Simulation summary

Crystal, Space group, Case, experiment, Functional, Result
SbNO2F6, Cmmm, -, -, DD-r²SCANH, calculated smallest valence-to-conduction band gap at the same k-point 10.09 eV; median optical transition energy 18.92 eV
fcc argon, -, 1.5 GPa, "Ar (solid, Fm-3m) at ambient pressure: band gap 14.16 eV (4.2 K, exciton absorption series limit)", DSH, calculated smallest valence-to-conduction band gap at the same k-point 14.37 eV
C7H3F2N, P21/m, 4 GPa, -, DSH, calculated smallest valence-to-conduction band gap at the same k-point 5.682 eV
cristobalite-type germanium dioxide, P41212, uniaxial strain ∥ [110]: -1.6%, "unstrained GeO2 (rutile, P42/mnm): band gap 4.68 eV", GW (G0W0 from PBEsol), calculated smallest valence-to-conduction band gap at the same k-point 5.999 eV
Li6PO5I, F-43m, -, -, r²SCAN0, calculated smallest valence-to-conduction band gap at the same k-point 8.190 eV; median optical transition energy 11.93 eV
BaCdPCl, R3m, -, -, PBEsol, calculated smallest valence-to-conduction band gap at the same k-point 1.301 eV
Cd5ZnSe3Te3, P3m1, -, -, HSE06, calculated smallest valence-to-conduction band gap at the same k-point 1.130 eV
Rb2Li2ZrSe4, C222, lattice fixed to that of Rb2Li2ZrTe4, -, HSE06, calculated smallest valence-to-conduction band gap at the same k-point 3.516 eV
C4H8N2S4, C2/m, -, -, DD-r²SCANH, calculated smallest valence-to-conduction band gap at the same k-point 2.599 eV
Ir4Sb4TeS3, R3, -, -, HSE06, calculated smallest valence-to-conduction band gap at the same k-point 2.022 eV; median optical transition energy 4.737 eV
MgHg2S3, Cc, -2.4% uniaxial strain along [010], -, HSE06, calculated smallest valence-to-conduction band gap at the same k-point 1.626 eV; energy difference ΔE with respect to the unstrained lattice 2.450 meV atom⁻¹; stress along the uniaxial loading direction (positive for tension) -1.298 GPa
AgGaP2Se6, P-31c, "ε_biax = +1% in the (0001) plane, all other strains zero", "unstrained AgGaP2Se6 (α, orthorhombic, Pbca): band gap 2.6 eV", HSE06+D3, calculated smallest valence-to-conduction band gap at the same k-point 1.528 eV